{"formula": "Pt2VTeSe5", "sg": "Cm, #8", "xc": "PBEsol+SOC", "net moment [μB/atom]": 0.09}
{"formula": "ScNiCr2O6", "sg": "R3, #146", "xc": "LAK", "remark": "not the ground state", "net moment [μB/atom]": 0.70}